When the reaction CH3* + H* → CH4(g) (recombinative desorption) at two bonded surface atoms (Ga-CH3 and As-H) on otherwise bare GaAs(110) surface under −3.0% biaxial strain (cell cross-section 1.27 nm² parallel to the surface) is calculated with rev-vdW-DF2//r2SCAN+rVV10 (remark: r2SCAN+rVV10 missed its lab check on barriers; a higher saddle may lie on the way), the activation barrier is 1.40 eV and the reverse barrier (from the adsorbed products) is 1.90 eV. We ran PBE0-D3(BJ)//ωB97X-D3(BJ) on the THF-loss channel leading to Co(CO)(NO)⁻ in gas-phase DEA to Co(CO)(NO)·THF (thf: tetrahydrofuran) (remark: not checked against measurements) and found that its thermochemical threshold energy at 0 K is -0.53 eV. When the gas-phase dissociative ionization e⁻ + SnH(NMe2)2 → Sn(NMe2)2⁺ + H + 2 e⁻ is calculated with CCSD(T)//ωB97X-D3(BJ) (remark: not checked against measurements), the thermochemical threshold energy at 0 K is 8.28 eV. When the reaction Hf(HN(CH3)2)(N(CH3)2)(NH2)(Cp)* → Hf(N(CH3)2)(NH2)(Cp)* + HN(CH3)2* on Hf/N-terminated HfN(100) is calculated with harmonic transition-state theory on optB88-vdW//rev-vdW-DF2 (remark: the same calculation in rev-vdW-DF2 missed its lab check on barriers; the barrier may be far too high, as the path may not begin at the reactant's lowest pose; no saddle, as the path falls straight to the products), the log10 of the forward rate constant in s⁻¹ (200 °C) is 7.4, the log10 of the forward rate constant in s⁻¹ (300 °C) is 8.5, the log10 of the forward rate constant in s⁻¹ (400 °C) is 9.2 and the log10 of the backward rate constant in s⁻¹ (300 °C, per site at unit coverages) is 1.5. When Re on Ga's site in wurtzite GaN (P63mc) (charge +2, spin 1, about C3v symmetry, nucleus: Ga with 4 N at 1.92 to 2.02 Å, 3.25 Å from the atom with the most spin, mean of 6 alike) is calculated with r2SCAN on HSE06 geometries, the quadrupole coupling eQVzz/h of ⁶⁹Ga is 27.5 MHz and the net spin on the atom (in its Voronoi cell) is 0.015 electrons. When Ru at the Zr position (RuZr) in monoclinic ZrO₂ (P2₁/c) (charge -3, spin 1/2, about C1 symmetry, nucleus: Zr with 7 O at 2.12 to 2.30 Å and 1 Ru at 2.68 Å, 2.68 Å from the atom with the most spin) is calculated with DD-PBE0 on HSE06 geometries (remark: not checked against measurements; this charge is never the stable one), the quadrupole coupling eQVzz/h of ⁹¹Zr is 20.4 MHz. When the gas-phase protolysis GeH(NH2)3 + NH3 → Ge(NH2)4 + H2 is calculated with transition-state theory with Eckart tunneling on PBE0-D3(BJ)//ωB97X-D3(BJ) (remark: the same calculation in ωB97M-V missed its lab check on rates), the log10 of the rate constant in cm³ molecule⁻¹ s⁻¹ (100 °C, high-pressure limit) is -34.4, the log10 of the rate constant in cm³ molecule⁻¹ s⁻¹ (200 °C, high-pressure limit) is -30.2, the log10 of the rate constant in cm³ molecule⁻¹ s⁻¹ (300 °C, high-pressure limit) is -27.4 and the log10 of the rate constant in cm³ molecule⁻¹ s⁻¹ (400 °C, high-pressure limit) is -25.4. When an O vacancy near the interface of HfO2 on In-terminated InP(001) (1.2 Å into the amorphous HfO2 from interface 1, the upper cation-terminated (001) face of InP against HfO2, at a site bonded to 2 Hf + 1 In) is calculated with HSE06 (remark: one site in one model; a metastable level; a nearby site is lower; a lower state of another sort isn't counted; a lower structure may be missing; this method missed its lab check), the vertical level above valence band of InP (charge +1 to +2) is 0.33 eV, the relaxation energy after the vertical transition (charge +1 to +2) is 0.83 eV and the mass-weighted displacement ΔQ between the charge states (+2/+1) is 7.4 amu^½ Å. When the transition state of the gas-phase abstraction Ni(Me-amd)2 + CH3 → Ni(CH3NC(CH2)NCH3)(Me-amd) + CH4 (doublet path; Me-amd: N,N'-dimethylacetamidinate) is calculated with ωB97X-D3(BJ), the C-H distance (breaking bond) is 1.30 Å, the C-H Mayer bond order (breaking bond) is 0.55, the C-H distance (forming bond) is 1.39 Å and the C-H Mayer bond order (forming bond) is 0.50. When O diffusion along the coincidence interface of Mo(110) with Si-terminated 3C-SiC(111) (6:5 surface unit cells, twist angle 19.5°, in-plane strain in SiC of 2.3% and 0.2%) is calculated with r2SCAN (remark: this method missed its lab check; an idealized interface; the path in the bulk is nearly flat, and its top is unsure), the activation energy in the easiest direction minus the bulk's is 1.66 eV and the activation energy in the easiest direction minus the bulk's, plus the segregation energy is -0.75 eV. When a surface O atom (bonded to 2 Si, and to Hf of the adsorbate; 0.5 Å below the adsorbate-free surface's top heavy atom) beside intact adsorbed Hf(OMe)4 on amorphous SiO2 with 4.1 F per nm² (coverage 0.69 per nm²) is calculated with PBEsol ΔSCF on r2SCAN+rVV10 geometries (remark: its lab check passed, but had no case like this; one small patch, and a learned potential made the glass; the surface is metastable, as it has a lower form; at best metastable, as a reacted form is lower), the core-level O 1s binding energy (from the vacuum level of the adsorbate-free surface, calibrated to one measured line) is 538.53 eV and the core-level O 1s binding-energy shift (relative to the substrate's own line) is -0.25 eV. We ran PBEsol on rescaled r2SCAN geometries on the Ta-H pair (Ta on Mo's site and interstitial H) in Mo (Im3̄m) (3.62 Å pair in a 108-site cell, 1 host atom common to both first shells, H–Mo coordination number 4) (remark: not checked against measurements) and found that its binding energy (positive if they attract) is 0.018 eV. We ran rev-vdW-DF2 on an ordered monolayer of the thiol C11H24S (R-SH → RS* + H*, R = undecyl, H* on a surface anion) on bare rutile SnO2(110) (3.11 molecules per nm², 2 per cell) (remark: not checked against measurements; sensitive to the slab's thickness) and found that its reaction energy per molecule (from the uncoated surface and the gas, negative if favourable) is -2.63 eV and its reaction energy per area (from the uncoated surface and the gas, negative if favourable) is -8.2 eV/nm². We ran HSE06 on Nb at the Hf position neighboring Sn at the Hf position (NbHf–SnHf) in monoclinic HfO₂ (charge -2, spin 1/2, about C1 symmetry, nucleus: Nb with 7 O at 1.95 to 2.28 Å, part of the defect and with the most spin) (remark: transition-metal guests' couplings missed their lab check; the orbital term is left out, and may be large) and found that its axial ⁹³Nb hyperfine coupling b (A∥ = a + 2b) is -102 MHz. We ran HSE06 ΔSCF on r2SCAN geometries on an In atom (neighbours O at 2.02, 2.07, 2.22 and 2.22 Å; H at 1.74 Å; nearest metal Ga at 3.00 Å; 1.74 Å from the defect) at an O vacancy holding one H (charge -1; as H on metal; the missing O was bonded to 3 In; nearest metals In at 1.7 Å, In at 1.8 Å, In at 2.2 Å, Zn at 3.1 Å and In at 3.2 Å) in amorphous InGaZnO₄ (a-InGaZnO₄) (remark: not checked against measurements; a learned potential made the glass; it may ionize in a larger cell; metals trap two of the electrons, and in HSE06 such forms are almost never as stable as charge +1; without the cell's charged background, about 0.2 eV higher per unit of positive charge) and found that its core-level In 3d binding-energy shift (relative to its element's mean in the defect-free film) is -0.67 eV. When Au on Si's site next to interstitial Cr in diamond cubic Si (Fd-3m) (net spin 2 μB at charge +1 and 3 μB at charge 0) is calculated with HSE06 (remark: may be a broken-symmetry spin state; such values missed their lab check), the relaxation energy (charge +1, from the geometry of charge 0) is 0.08 eV, the Huang Rhys factor (charge +1, from the geometry of charge 0) is 2.8, the effective phonon energy (charge +1, along the +1/0 configuration coordinate) is 28 meV, the relaxation energy (charge 0, from the geometry of charge +1) is 0.08 eV, the Huang Rhys factor (charge 0, from the geometry of charge +1) is 2.9 and the effective phonon energy (charge 0, along the +1/0 configuration coordinate) is 28 meV. When the band of the C-H stretch of CH2 bonded to two C (the 3rd highest in wavenumber of 3 such; one mode per cell) at the reacting site after the step Ru(EtCp)2 → C14H17Ru* + H* (Ru(EtCp)2 dissociates at a C-H bond of an ethyl's CH3) on Ir(111) covered by a quarter monolayer of fcc-hollow O in a (2×2) structure (cell covering 1.0 square nanometres) is calculated with rev-vdW-DF2 (remark: the product may have lower forms), the mean length of the stretching bonds is 1.120 Å. We ran PBEsol on Mn diffusion in bulk Ru (remark: the same calculation in r2SCAN missed its lab check) and found that its activation energy including any defect formation is 5.27 eV. When gaseous NiF(dmap) (name: (1-dimethylamino-2-propoxo)fluoronickel) is calculated with binary-encounter-Bethe (BEB) theory on G0W0 levels//ωB97X-D3(BJ) (remark: not checked against measurements), the electron-impact ionization rate coefficient (Maxwellian electrons, kT = 2 eV) is 3.5e-16 m³/s, the electron-impact ionization rate coefficient (Maxwellian electrons, kT = 3 eV) is 3.1e-15 m³/s, the electron-impact ionization rate coefficient (Maxwellian electrons, kT = 5 eV) is 2.2e-14 m³/s and the electron-impact ionization rate coefficient (Maxwellian electrons, kT = 10 eV) is 1.3e-13 m³/s. We ran PBEsol ΔSCF on r2SCAN geometries on Na on Cd's site next to a vacancy of Te in zinc-blende CdTe (F-43m) (charge -1, atom: Cd with 1 Cd at 2.87 Å, 3 Te at 2.95 to 3.15 Å and 1 Na at 3.53 Å, 2.1 Å from the defect) (remark: such values missed their lab check, which had only other elements) and found that its core-level Cd 3d binding-energy shift (relative to the perfect crystal) is -0.36 eV. We ran HSE06 ΔSCF on an Al atom (bonded to 1 H at 1.67 Å and 4 O at 1.82 to 1.93 Å; bonded to the added H; 2.0 Å into the amorphous Al2O3 from the interface at the Ga face (0001) of GaN) at an O vacancy with added 2 H (charge 0; 0.7 Å into the amorphous Al2O3 from the interface at the Ga face (0001) of GaN) in a stack of GaN(0001)–Al₂O₃ interface structure (remark: atoms' shifts narrowly missed their lab check; one small model of the interface; the glass has partly ordered; the frozen core made Al's shifts 12% off in test molecules) and found that its core-level Al 2p binding-energy shift (relative to the same atom without the defect) is -0.13 eV. When W at the Hf position neighboring a native O interstitial (W_Hf–Oᵢ) in ordered Hf₀.₅Zr₀.₅O₂ (Pc) (polar orthorhombic phase, Hf and Zr in alternate (001) planes, charge -1, spin 1/2, about C1 symmetry, nucleus: Zr with 7 O at 2.05 to 2.28 Å, 3.48 Å from the atom with the most spin) is calculated with HSE06 (remark: hardly checked against measurements for such a metal; the isotropic part is numerically unsure by about 3 MHz; the isotropic part lacks core polarization), the principal ⁹¹Zr hyperfine value (smallest in size) is -11.3 MHz, the principal ⁹¹Zr hyperfine value (middle in size) is -12.2 MHz and the principal ⁹¹Zr hyperfine value (largest in size) is -14.5 MHz. We ran RPBE on r2SCAN+rVV10 geometries on a short-circuited TiN(111)/Al₀.₆₇Sc₀.₃₃N(0001)/TiN(111) capacitor with a wurtzite film and Ti-terminated electrodes (8 cation planes thick, ordered alloy with zigzag chains of the rarer cation, rock-salt TiN strained to fit the film, single domain, with Si in place of all the outermost cations at its top interface) (remark: not checked against measurements; the electrode is strained by up to 5.6%; an interface reacted) and found that its energy difference between the polarities (polarized up minus down) is -1.14 J/m². We ran rev-vdW-DF2 on CH₂CH₂OH on Rh(111) in the presence of preadsorbed acac (1.9 ligands/nm²) (1.57 nm² cell, acac: acetylacetonate) (remark: this method missed its lab check on clean surfaces) and found that its formation energy (against CH4(g), H2O(g) and H2(g)) is 1.15 eV. We ran transition-state theory on RPBE//r2SCAN+rVV10 on the etch step (*Ge)3GeF + MeOH(g) → (*Ge)3Ge(OCH3) + HF(g) (MeOH replacing F) on Ge(111) with every top Ge atom bearing a single F (simulation cell with a 1.25 nm² cross-section parallel to the surface) (remark: r2SCAN+rVV10 missed its lab check on barriers) and found that its log10 of the rate of crossing the barrier in s⁻¹ (from the gas at 1 Torr, per free site, 25 °C) is -9.8, its log10 of the rate of crossing the barrier in s⁻¹ (from the gas at 1 Torr, per free site, 250 °C) is -5.3 and its log10 of the rate of crossing the barrier in s⁻¹ (from the gas at 1 Torr, per free site, 600 °C) is -2.7. When ZnO in the flat-layer P6_3/mmc-type hexagonal structure (planarity imposed), cation sites 4.17% occupied by Al and 2.08% vacant for charge neutrality (zero stress, one Zn₄₅Al₂O₄₈ special quasirandom structure (SQS)) is calculated with LDA, the lattice constant a is 3.363 Å and the lattice constant c is 4.404 Å. We ran r2SCAN+rVV10 on (111)-oriented polar orthorhombic Hf₀.₅Zr₀.₅O₂ (space group Pca2_1) between short-circuited (0001)-oriented ruthenium electrodes (6 cation planes thick, ordered alloy, hcp Ru strained to fit the film, abrupt single-domain model, polarization counted from cubic fluorite, with W in place of the metal of the electrode's first plane at its top interface, polarized toward the top interface, at the interface that the polarization points away from) (remark: not checked against measurements; the film became distorted at an interface) and found that its areal density of contacts from the film's Hf to the electrode's Ru is 15.5 per nm², its shortest length of contacts from the film's Hf to the electrode's Ru is 2.98 Å and its mean length of contacts from the film's Hf to the electrode's Ru is 3.41 Å. When the GeH₃I···AlHI₂ product complex formed by gas-phase ligand exchange between GeH₄ and AlI₃ (in the singlet electronic state) is calculated with ωB97M-V//ωB97X-D3(BJ) (remark: not checked against measurements), the enthalpy at 298 K relative to the separated reactants is 21.1 kJ/mol. When Sn at the Os position (SnOs) in Al1 Os1 (Pm3̄m) (chemical potentials bounded by the elemental phases or spontaneous vacancy formation, competing compounds not considered) is calculated with PBEsol on r2SCAN geometries (remark: not checked against measurements), the solution energy (Os-rich, Sn from bulk Sn) is 1.23 eV and the solution energy (Al-rich, Sn from bulk Sn) is 0.53 eV. We ran rev-vdW-DF2 on the band of the C-C stretch of CH3 bonded to C (mixed with the wag of CH2 bonded to C and Ru; rock of CH2 bonded to C and Ru; the higher in wavenumber of 2 such; one mode per cell) at the reacting site after the step Ru(dmbd)(CO)3 → Ru(dmbd)(CO)2* + CO* (dmbd = 2,3-dimethylbutadiene) on W(110) with no preadsorbed species (cell covering 1.1 square nanometres) (remark: the product may have lower forms) and found that its mean length of the stretching bonds is 1.503 Å. We ran r2SCAN with HSE06 band edges on vanadium at the Ga position in ordered Ga₀.₁₂₅Al₀.₈₇₅N (Cm) (alloy with an ordered atomic arrangement) (remark: such peaks were too low in GaN; this method missed its lab check on levels) and found that its emission peak if radiative (electron capture at charge +1) is 1.95 eV. When iridium interstitial in amorphous hydrogenated silicon, 10 at.% hydrogen (q = 0 e, averaged over the simulation cells) is calculated with DD-PBE0 on r2SCAN geometries (remark: not checked against measurements; a learned potential made the glass; a lower path may be missing; a saddle is unconfirmed), the barrier to migrate 10 Å from its lowest site is 2.22 eV.